DFT (r2SCAN) predicts that intermetallic Fe₂ZrSn₂ in I4/mmm (remark: doubtful: it includes the strain energy of another functional's geometry) has a ΔHf of 0.05 eV per atom.